DFT results

HSE03 predicts that the (11-20) surface of InGa2BAs4 (space group R3m) (9.8 Å film) has a computed band-gap energy of 0.92 eV.
optB88-vdW gives a neutral Sr-on-Ta antisite (Sr_Ta) in 6H-Ba3O9SrTa2 (supercell of 30 atoms) a net spin magnetisation per cell of 3.001 Bohr magnetons and a largest atomic spin magnetic moment of 0.755 Bohr magnetons.